First-principles data

zinc blende aluminum phosphide (#216), Si incorporated on the P sublattice by HSE06 (remark: not checked against measurements) → zero-phonon line energy E_ZPL for capture of an electron by the defect with charge 0 1.54 eV, Franck-Condon shift dFC for capture of an electron by a center of charge 0 0.40 eV, ⟨ħω⟩ (e⁻ capture, initial q = 0) 46 meV, lower bound on the Huang–Rhys factor S for electron capture in charge state 0 8.7, classical electron capture barrier ΔEb (initial charge 0) 0.82 eV, peak emission energy Eem for electron capture at charge 0 (if radiative) 1.14 eV
zinc blende Ge0.5Si0.5 (#216), Pt incorporated on the Si sublattice by DD-RSH-CAM → E_ZPL (hole capture, initial charge -1) 0.78 eV
4H-SiC (P63mc), Sc on Si's site, on the 2a site with 4 C neighbours at a mean 1.88 Å by r²SCAN with HSE06 band edges + a polaron self-interaction correction (remark: this method missed its lab check on levels) → zero-phonon line energy E_ZPL for capture of an electron by the defect with charge 0 2.54 eV, Franck-Condon shift dFC for capture of an electron by a center of charge 0 0.33 eV, ⟨ħω⟩ (e⁻ capture, initial q = 0) 78 meV, lower bound on the Huang–Rhys factor S for electron capture in charge state 0 4.2, classical electron capture barrier ΔEb (initial charge 0) 3.73 eV, emission FWHM at 300 K for electron capture in charge state 0 0.40 eV
InAl7N8 (Cm), Mo on In's site, an ordered alloy by DD-RSH-CAM → zero-phonon line energy E_ZPL for capture of an electron by the defect with charge +2 3.25 eV, Franck-Condon shift dFC for capture of an electron by a center of charge +2 0.79 eV, ⟨ħω⟩ (e⁻ capture, initial q = +2) 97 meV, lower bound on the Huang–Rhys factor S for electron capture in charge state +2 8.1, classical electron capture barrier ΔEb (initial charge +2) 1.92 eV, peak emission energy Eem for electron capture at charge +2 (if radiative) 2.46 eV
paratellurite (tellurium dioxide), As incorporated on the O sublattice by r²SCAN with HSE06 band edges (remark: this method missed its lab check on levels) → E_ZPL (hole capture, initial charge -1) 2.19 eV, dFC (hole capture, initial charge state -1) 0.54 eV, mean energy of the phonons coupled to hole capture by a centre of charge -1 51 meV, Huang–Rhys factor S (lower bound, hole capture, q = -1) 10.5, classical barrier height Eb for nonradiative h⁺ capture at q = -1 1.27 eV, emission FWHM at 300 K for hole capture in charge state -1 0.45 eV
ZrSiO4 (zirconium silicate) (#141), Gd incorporated on the Si sublattice by r²SCAN with HSE06 band edges + a polaron self-interaction correction (remark: this method missed its lab check on levels) → zero-phonon line energy E_ZPL for capture of an electron by the defect with charge 0 4.38 eV, Franck-Condon shift dFC for capture of an electron by a center of charge 0 1.52 eV, ⟨ħω⟩ (e⁻ capture, initial q = 0) 81 meV, classical electron capture barrier ΔEb (initial charge 0) 1.35 eV, emission FWHM at 300 K for electron capture in charge state 0 0.86 eV
GeAsSe (Pnna), Cl on Se's site by r²SCAN+rVV10 with HSE06 band edges (remark: a charge may not be stable; this method missed its lab check on levels) → E_ZPL (hole capture, initial charge 0) 1.44 eV, dFC (hole capture, initial charge state 0) 0.55 eV, mean energy of the phonons coupled to hole capture by a centre of charge 0 15 meV, Huang–Rhys factor S (lower bound, hole capture, q = 0) 35.5, classical barrier height Eb for nonradiative h⁺ capture at q = 0 0.36 eV, emission FWHM at 300 K for hole capture in charge state 0 0.40 eV
ZnInGaO4 (indium gallium zinc oxide) (#160), Cr interstitial by r²SCAN with HSE06 band edges (remark: a lower state may be missing; an unsure finite-size correction; the guest may have taken a host atom's site) → zero-phonon line energy E_ZPL for capture of an electron by the defect with charge +4 1.86 eV, Franck-Condon shift dFC for capture of an electron by a center of charge +4 1.08 eV, emission FWHM at 300 K for electron capture in charge state +4 0.61 eV
alpha-gallium oxide, S incorporated on the O sublattice by r²SCAN with HSE06 band edges → zero-phonon line energy E_ZPL for capture of an electron by the defect with charge +1 3.20 eV, Franck-Condon shift dFC for capture of an electron by a center of charge +1 0.96 eV, ⟨ħω⟩ (e⁻ capture, initial q = +1) 58 meV, lower bound on the Huang–Rhys factor S for electron capture in charge state +1 16.5, classical electron capture barrier ΔEb (initial charge +1) 1.29 eV, emission FWHM at 300 K for electron capture in charge state +1 0.62 eV
ZrO2 (Pca21), Ru on Zr's site by r²SCAN with HSE06 band edges → E_ZPL (hole capture, initial charge -1) 2.86 eV, dFC (hole capture, initial charge state -1) 0.83 eV, mean energy of the phonons coupled to hole capture by a centre of charge -1 64 meV, Huang–Rhys factor S (lower bound, hole capture, q = -1) 12.9, classical barrier height Eb for nonradiative h⁺ capture at q = -1 1.25 eV, emission FWHM at 300 K for hole capture in charge state -1 0.59 eV
zinc-blende BP (F-43m), interstitial Fe by DD-RSH-CAM (remark: a lower state may be missing; this method missed its lab check on levels) → E_ZPL (hole capture, initial charge 0) 1.14 eV, dFC (hole capture, initial charge state 0) 0.11 eV, mean energy of the phonons coupled to hole capture by a centre of charge 0 65 meV, Huang–Rhys factor S (lower bound, hole capture, q = 0) 1.6, classical barrier height Eb for nonradiative h⁺ capture at q = 0 2.56 eV, emission peak energy for radiative hole capture in charge state 0 1.04 eV
diamond-cubic germanium, substitutional Nb dopant by r²SCAN with HSE06 band edges (remark: an unsure finite-size correction; a charge may not be stable; this method missed its lab check on levels) → E_ZPL (hole capture, initial charge -1) 0.50 eV
2H-tungsten disulfide (#194), H incorporated on the S sublattice by DD-RSH-CAM (remark: this method missed its lab check on levels) → E_ZPL (hole capture, initial charge -1) 0.98 eV, dFC (hole capture, initial charge state -1) 0.07 eV, emission peak energy for radiative hole capture in charge state -1 0.91 eV, emission FWHM at 300 K for hole capture in charge state -1 0.14 eV
B-niobium pentoxide, H incorporated on the O sublattice, site 8f (2 × Nb, mean bond length 1.94 Å) by HSE06 (remark: this method missed its lab check on levels) → E_ZPL (hole capture, initial charge 0) 3.68 eV, dFC (hole capture, initial charge state 0) 0.90 eV, mean energy of the phonons coupled to hole capture by a centre of charge 0 92 meV, Huang–Rhys factor S (lower bound, hole capture, q = 0) 9.8, classical barrier height Eb for nonradiative h⁺ capture at q = 0 2.15 eV, emission peak energy for radiative hole capture in charge state 0 2.78 eV
tetragonal perovskite barium titanate, Ni incorporated on the Ba sublattice by r²SCAN with HSE06 band edges (remark: the perfect host is probably unstable at 0 K; this method missed its lab check on levels) → zero-phonon line energy E_ZPL for capture of an electron by the defect with charge +1 1.74 eV, Franck-Condon shift dFC for capture of an electron by a center of charge +1 0.85 eV, ⟨ħω⟩ (e⁻ capture, initial q = +1) 65 meV, lower bound on the Huang–Rhys factor S for electron capture in charge state +1 13.2, classical electron capture barrier ΔEb (initial charge +1) 0.23 eV, emission FWHM at 300 K for electron capture in charge state +1 0.60 eV
molybdenite (molybdenum disulfide) (#194), Mn incorporated on the Mo sublattice by DD-RSH-CAM (remark: this method missed its lab check on levels) → E_ZPL (hole capture, initial charge -2) 1.14 eV
wurtzite AlN (P63mc), interstitial Fe by DD-RSH-CAM (remark: a lower state may be missing; this method missed its lab check on levels) → zero-phonon line energy E_ZPL for capture of an electron by the defect with charge +2 3.24 eV, Franck-Condon shift dFC for capture of an electron by a center of charge +2 0.79 eV, ⟨ħω⟩ (e⁻ capture, initial q = +2) 89 meV, lower bound on the Huang–Rhys factor S for electron capture in charge state +2 8.8, classical electron capture barrier ΔEb (initial charge +2) 1.90 eV, peak emission energy Eem for electron capture at charge +2 (if radiative) 2.45 eV
quartz-type germanium dioxide, Ga incorporated on the Ge sublattice by r²SCAN with HSE06 band edges + a polaron self-interaction correction (remark: this method missed its lab check on levels) → zero-phonon line energy E_ZPL for capture of an electron by the defect with charge 0 3.24 eV, Franck-Condon shift dFC for capture of an electron by a center of charge 0 1.24 eV, ⟨ħω⟩ (e⁻ capture, initial q = 0) 59 meV, lower bound on the Huang–Rhys factor S for electron capture in charge state 0 21.0, classical electron capture barrier ΔEb (initial charge 0) 0.81 eV, emission FWHM at 300 K for electron capture in charge state 0 0.70 eV
HfO2 (hafnium oxide) (#29), W interstitial by r²SCAN with HSE06 band edges (remark: a lower state may be missing; an unsure finite-size correction; a charge may not be stable) → zero-phonon line energy E_ZPL for capture of an electron by the defect with charge +4 3.52 eV, Franck-Condon shift dFC for capture of an electron by a center of charge +4 1.00 eV, ⟨ħω⟩ (e⁻ capture, initial q = +4) 75 meV, lower bound on the Huang–Rhys factor S for electron capture in charge state +4 13.4, classical electron capture barrier ΔEb (initial charge +4) 1.58 eV, emission FWHM at 300 K for electron capture in charge state +4 0.68 eV
zinc-blende InP (F-43m), Ag on In's site by HSE06 → zero-phonon line energy E_ZPL for capture of an electron by the defect with charge -1 0.68 eV, Franck-Condon shift dFC for capture of an electron by a center of charge -1 0.14 eV, ⟨ħω⟩ (e⁻ capture, initial q = -1) 26 meV, lower bound on the Huang–Rhys factor S for electron capture in charge state -1 5.4, classical electron capture barrier ΔEb (initial charge -1) 0.51 eV, peak emission energy Eem for electron capture at charge -1 (if radiative) 0.54 eV
B-tantalum pentoxide, H incorporated on the O sublattice, site 8f (2 × Ta, mean bond length 1.92 Å) by DD-RSH-CAM (remark: this method missed its lab check on levels) → E_ZPL (hole capture, initial charge 0) 5.00 eV, dFC (hole capture, initial charge state 0) 0.91 eV, mean energy of the phonons coupled to hole capture by a centre of charge 0 95 meV, Huang–Rhys factor S (lower bound, hole capture, q = 0) 9.6, classical barrier height Eb for nonradiative h⁺ capture at q = 0 4.57 eV, emission peak energy for radiative hole capture in charge state 0 4.09 eV
YAl3N4 (#8), Mn incorporated on the Y sublattice, ordered phase of the alloy by HSE06 (remark: this method missed its lab check on levels) → E_ZPL (hole capture, initial charge -1) 2.10 eV, dFC (hole capture, initial charge state -1) 0.78 eV, mean energy of the phonons coupled to hole capture by a centre of charge -1 75 meV, Huang–Rhys factor S (lower bound, hole capture, q = -1) 10.4, classical barrier height Eb for nonradiative h⁺ capture at q = -1 0.56 eV, emission peak energy for radiative hole capture in charge state -1 1.32 eV
ferroelectric lithium tantalate (#161), Si incorporated on the Ta sublattice by r²SCAN with HSE06 band edges (remark: this method missed its lab check on levels) → zero-phonon line energy E_ZPL for capture of an electron by the defect with charge 0 4.16 eV, Franck-Condon shift dFC for capture of an electron by a center of charge 0 1.34 eV, ⟨ħω⟩ (e⁻ capture, initial q = 0) 65 meV, lower bound on the Huang–Rhys factor S for electron capture in charge state 0 20.6, classical electron capture barrier ΔEb (initial charge 0) 1.48 eV, emission FWHM at 300 K for electron capture in charge state 0 0.75 eV
wurtzite beryllium oxide (#186), F incorporated on the O sublattice by r²SCAN with HSE06 band edges (remark: the carriers may be the host's own; this method missed its lab check on levels) → E_ZPL (hole capture, initial charge -1) 7.56 eV, dFC (hole capture, initial charge state -1) 2.53 eV, mean energy of the phonons coupled to hole capture by a centre of charge -1 92 meV, Huang–Rhys factor S (lower bound, hole capture, q = -1) 27.6, classical barrier height Eb for nonradiative h⁺ capture at q = -1 2.50 eV, emission FWHM at 300 K for hole capture in charge state -1 1.17 eV